Q: What does HSE06 on r²SCAN geometries give for an O atom (bonded to 2 In and 1 Ga at 1.89 to 2.13 Å) in amorphous oxide with a metal composition of In:Ga:Zn = 2:3:1 (quenched structure 1, no defects) (remark: such values missed their lab check; a learned potential made the glass)?
A: The quadrupole coupling C_Q of ¹⁷O is 5.38 MHz.

Q: What does r²SCAN+rVV10 give for the band of the N-H stretch of NH bonded to three Ga (one mode per cell) at the reacting site after the step H2O(g) → OH* + H* (at two bonded surface atoms (bare Ga and bare N)) on clean GaN(10-10) (1.3 nm² cell) (remark: the product may have lower forms)?
A: The mean length of the stretching bonds is 1.022 Å and the Cartesian force constant between the bond's two atoms (along the bond) is 39.3 eV/Å².

Task: estimate the r2SCAN result for the single Shockley stacking fault (4,2) on (0001) in SiC in P63mc (6H polytype, Zhdanov numbers counted towards the Si face, under 2% tensile biaxial strain in the plane) (remark: not checked against measurements).
Answer: fault energy 2.1 mJ/m²

Task: estimate the r²SCAN+rVV10 result for monoclinic (P21/c) Hf0.5Zr0.5O2 with Nb on 6.25% of the cation sites and N on 3.12% of the anion sites (stress-free, one quasi-random Hf15Zr15Nb2O62N2 cell).
Answer: effective coordination number of Nb 6.3, mean bond length of Nb 2.057 Å, effective coordination number of Hf 6.7, mean bond length of Hf 2.128 Å, effective coordination number of Zr 6.7 and mean bond length of Zr 2.140 Å

Task: estimate the LAK on r²SCAN geometries result for an In atom (bonded to 5 O; 2.69 Å from the defect) at interstitial H (charge -1; as a hydroxyl; nearest metals Zn at 2.3 Å, Zn at 2.3 Å, Zn at 2.5 Å, In at 2.7 Å and In at 3.1 Å) in amorphous oxide with a metal composition of In:Ga:Zn = 4:2:3 (remark: such values missed their lab check, which had only other elements; a learned potential made the glass; it may ionize in a larger cell; metals trap two of the electrons, and in HSE06 such forms are almost never as stable as charge +1).
Answer: quadrupole coupling C_Q of ¹¹⁵In 200 MHz

Task: estimate the scalar-relativistic LDA result for the Ag–Ag pair (neutral atoms, isolated) (lowest electronic state found, unrestricted calculation) (remark: unlike r2SCAN's).
Answer: net number of unpaired spins (0.4 Å apart) 4, net number of unpaired spins (0.45 Å apart) 4 and net number of unpaired spins (1.2 Å apart) 0.00

Q: What does harmonic transition-state theory on optB88-vdW//rev-vdW-DF2 give for the reaction Ni(Me-amd)* → Ni* + Me-amd* on Al/Ni-terminated NiAl(110) precovered with 4.3 CN per nm² (0.94 nm² cell, Me-amd: N,N'-dimethylacetamidinate) (remark: the same calculation in rev-vdW-DF2 missed its lab check on clean surfaces' barriers; the layer rearranges into a higher form than its reference, and a lower one may exist; the saddle has no imaginary mode on a rigid slab; the search may have missed a lower arrangement of the layer)?
A: The log10 of the backward rate constant in s⁻¹ (300 °C, per site at unit coverages) is 7.0.

Q: What does r2SCAN give for an O atom (bonded to 3 In and 1 Ga; to 2 In and 1 Ga without the defect; 3.80 Å from the defect) at interstitial H (charge -1; as H on metal; nearest metals In at 1.8 Å, In at 2.1 Å, Ga at 3.3 Å, Zn at 3.4 Å and In at 3.6 Å) in amorphous oxide with a metal composition of In:Ga:Zn = 2:2:1 (remark: not checked against measurements; a learned potential made the glass; usually not the lowest form at this charge; without the cell's charged background, about 0.2 eV higher per unit of positive charge; with the core hole its sign may differ)?
A: The initial-state O 1s binding-energy shift (relative to its element's mean in the defect-free film) is 0.02 eV and the initial-state O 1s binding-energy shift (relative to the same atom without the defect) is -0.07 eV.